Simulation summary

HSE06 on r2SCAN geometries gives an In atom (bonded to 5 O at 2.05 to 2.41 Å) in low-density a-InGaZnO4 (ρ = 4.75 g/cm³) (sample 6, generated by quenching, no defect introduced) (remark: such values missed their lab check, which had only other elements; a learned potential made the glass; the sign means little, as η is near 1) a quadrupole coupling C_Q of ¹¹⁵In of -272 MHz.
RPBE//r2SCAN+rVV10 gives an inhibitor layer of butylphosphonic acid (bound by BuPO3H2 → PC4H10O3* + ½ H2) on bare Pt(111) surface (supercell area of 1.67 nm²) (remark: r2SCAN+rVV10 missed its lab check on layers' densities and losses) a reaction energy per added molecule (from 3.6 to 4.2 per nm²) of -1.13 eV.
r2SCAN+rVV10 gives polar orthorhombic (Pca21) HfO2 with Y on 6.25% of the cation sites and F on 3.12% of the anion sites (zero external stress, single Hf30Y2O62F2 SQS cell, concerted ferroelectric switching via tetragonal geometry) (remark: this method missed its lab check; the tetragonal structure is distorted; real films switch at far lower fields) an intrinsic coercive field from the path's steepest slope (forward) of 18.0 MV/cm and an intrinsic coercive field from the path's steepest slope (backward) of 16.9 MV/cm.
r2SCAN+rVV10 gives (2,4-dimethylpentadienyl)(ethylcyclopentadienyl)ruthenium adsorbed on amorphous Si2N2O with 1.7 NH2, 3.4 OH and 3.4 NH per nm² (associative (non-dissociative) adsorption at 0.85 nm⁻²) (remark: one small patch, and a learned potential made the glass; the surface is metastable, as it has a lower form) a shortest nonbonded distance from adsorbate Ru to surface H of 2.98 Å and a largest change in Ru-C bond length on adsorption of 0.016 Å.